Simulation summary

Q: What does DFT (r2SCAN) give for tetragonal Nb$_2$HfSi$_2$ (P4/mbm, tetragonal)?
A: The average Hf Bader charge is 1.20 e, the average Nb Bader charge is 0.66 e and the average Si Bader charge is -1.26 e.

Q: What does DFT (r2SCAN) give for orthorhombic Hf$_2$ScP$_3$ (Pnma, orthorhombic)?
A: The average Sc Bader charge is 1.64 e, the average Hf Bader charge is 1.84 e and the average P Bader charge is -1.78 e.

Q: What does r²SCAN+rVV10 give for orthorhombic InCa$_3$Sb$_3$ (Pnma, orthorhombic)?
A: The average Ca Bader charge is 1.42 e, the average In Bader charge is 0.30 e and the average Sb Bader charge is -1.52 e.

Q: What does DFT (r2SCAN) give for Dion–Jacobson layered perovskite Nb$_2$BiCsO$_7$?
A: The average Cs Bader charge is 0.90 e, the average Bi Bader charge is 1.99 e, the average Nb Bader charge is 2.81 e and the average O Bader charge is -1.22 e.

Q: What does DFT (r2SCAN) give for orthorhombic Pd$_2$RhSc$_6$ (Immm, orthorhombic)?
A: The average Sc Bader charge is 1.18 e, the average Rh Bader charge is -3.06 e and the average Pd Bader charge is -2.00 e.

Q: What does r²SCAN+U give for triclinic VYbO$_3$ (P-1, triclinic)?
A: The average Yb Bader charge is 2.00 e, the average V Bader charge is 2.02 e and the average O Bader charge is -1.34 e.

Q: What does DFT (r2SCAN) give for trigonal Ga$_3$AuY$_2$ (P3m1, trigonal)?
A: The average Y Bader charge is 1.66 e, the average Au Bader charge is -1.61 e and the average Ga Bader charge is -0.57 e.

Task: estimate the r²SCAN+rVV10 result for rhombohedral InLaTe$_2$ (R3m, rhombohedral).
Answer: average La Bader charge 1.71 e, average In Bader charge 0.55 e and average Te Bader charge -1.13 e

Task: estimate the r²SCAN+rVV10 result for orthorhombic NpHgCs$_2$Cl$_6$ (Pmmn, orthorhombic).
Answer: average Cs Bader charge 0.89 e, average Hg Bader charge 0.03 e, average Np Bader charge 2.29 e and average Cl Bader charge -0.68 e

Task: estimate the DFT (r2SCAN) result for orthorhombic Ga$_2$Ag$_4$Y (Cmmm, orthorhombic).
Answer: average Y Bader charge 1.71 e, average Ag Bader charge -0.26 e and average Ga Bader charge -0.33 e

Task: estimate the DFT (r2SCAN) result for orthorhombic Rh$_3$SrBAs (Cmcm, orthorhombic).
Answer: average Sr Bader charge 1.38 e, average Rh Bader charge -0.43 e, average B Bader charge 0.13 e and average As Bader charge -0.23 e

Task: estimate the r²SCAN+rVV10 result for monoclinic N$_2$H$_8$PdCl$_6$ (P2$_1$/c, monoclinic).
Answer: average N Bader charge -1.14 e, average H Bader charge 0.49 e, average Pd Bader charge 1.04 e and average Cl Bader charge -0.45 e

Task: estimate the DFT (r2SCAN) result for Na2MnSn2S6 (C2/m).
Answer: average Na Bader charge 0.87 e, average Mn Bader charge 1.30 e, average Sn Bader charge 1.72 e and average S Bader charge -1.08 e

Q: What does DFT (r2SCAN) give for cubic AlRhNiZr (F-43m, cubic)?
A: The average Zr Bader charge is 1.62 e, the average Ni Bader charge is -0.88 e, the average Rh Bader charge is -2.09 e and the average Al Bader charge is 1.35 e.

Task: estimate the DFT (r2SCAN) result for monoclinic AlCa$_2$SbO$_6$ (P2$_1$/c, monoclinic).
Answer: average Ca Bader charge 1.60 e, average Al Bader charge 2.60 e, average Sb Bader charge 3.08 e and average O Bader charge -1.48 e

Q: What does DFT (r2SCAN) give for tetragonal Ir$_3$CoTi$_4$ (I4/mmm, tetragonal)?
A: The average Ti Bader charge is 1.51 e, the average Co Bader charge is -0.46 e and the average Ir Bader charge is -1.86 e.

Q: What does r²SCAN+U+rVV10 give for MgMnCl4 (R-3m)?
A: The average Mg Bader charge is 1.74 e, the average Mn Bader charge is 1.45 e and the average Cl Bader charge is -0.80 e.

Task: estimate the DFT (r2SCAN) result for orthorhombic RuZrSc (Ima2, orthorhombic).
Answer: average Sc Bader charge 1.39 e, average Zr Bader charge 0.85 e and average Ru Bader charge -2.24 e

Task: estimate the DFT (r2SCAN) result for trigonal NbUAgO$_6$ (P-31c, trigonal).
Answer: average Ag Bader charge 0.82 e, average U Bader charge 2.97 e, average Nb Bader charge 2.80 e and average O Bader charge -1.10 e

Q: What does DFT (r2SCAN) give for orthorhombic ordered Cs$_{0.5}$Rb$_{0.5}$C (Pnma, orthorhombic)?
A: The average Cs Bader charge is 0.80 e, the average Rb Bader charge is 0.80 e and the average C Bader charge is -0.80 e.

Q: What does DFT (r2SCAN) give for tetragonal CuIrSrSi$_2$ (I-4m2, tetragonal)?
A: The average Sr Bader charge is 1.37 e, the average Ir Bader charge is -1.71 e, the average Cu Bader charge is -0.11 e and the average Si Bader charge is 0.23 e.

Q: What does r²SCAN+rVV10 give for C7H7BrO2 (P21)?
A: The average C Bader charge is 0.27 e, the average H Bader charge is 0.08 e, the average O Bader charge is -1.16 e and the average Br Bader charge is -0.16 e.

Task: estimate the DFT (r2SCAN) result for Ti6PdZn (Pm-3).
Answer: average Ti Bader charge 0.67 e, average Pd Bader charge -2.33 e and average Zn Bader charge -1.68 e

Q: What does DFT (r2SCAN) give for ZnV$_2$C MAX phase?
A: The average V Bader charge is 1.19 e, the average Zn Bader charge is -0.55 e and the average C Bader charge is -1.82 e.

Task: estimate the DFT (r2SCAN) result for tetragonal Ga$_5$PdRu$_4$ (P4/mmm, tetragonal).
Answer: average Ru Bader charge -0.59 e, average Pd Bader charge -0.53 e and average Ga Bader charge 0.58 e

Task: estimate the DFT (r2SCAN) result for orthorhombic AlCu$_2$ (Cmcm, orthorhombic).
Answer: average Cu Bader charge -0.77 e and average Al Bader charge 1.55 e

Q: What does r²SCAN+U give for rhombohedral MnSO$_3$ (R-3, rhombohedral)?
A: The average Mn Bader charge is 1.61 e, the average S Bader charge is 2.61 e and the average O Bader charge is -1.41 e.

Task: estimate the DFT (r2SCAN) result for orthorhombic Sn$_2$In$_9$Sr$_3$ (Immm, orthorhombic).
Answer: average Sr Bader charge 1.37 e, average In Bader charge -0.35 e and average Sn Bader charge -0.47 e

Q: What does DFT (r2SCAN) give for orthorhombic Cr$_2$VC$_2$ (Cmcm, orthorhombic)?
A: The average V Bader charge is 1.40 e, the average Cr Bader charge is 0.98 e and the average C Bader charge is -1.68 e.

Q: What does DFT (r2SCAN) give for tetragonal ScAsS (P4/nmm, tetragonal)?
A: The average Sc Bader charge is 1.79 e, the average As Bader charge is -0.51 e and the average S Bader charge is -1.28 e.

Q: What does r²SCAN+rVV10 give for monoclinic PuNp$_2$K$_3$Te$_6$ (C2/m, monoclinic)?
A: The average K Bader charge is 0.79 e, the average Np Bader charge is 1.69 e, the average Pu Bader charge is 1.60 e and the average Te Bader charge is -1.23 e.

Task: estimate the r²SCAN+rVV10 result for rhombohedral HoTlTe$_2$ (R-3m, rhombohedral).
Answer: average Tl Bader charge 0.50 e, average Ho Bader charge 1.77 e and average Te Bader charge -1.14 e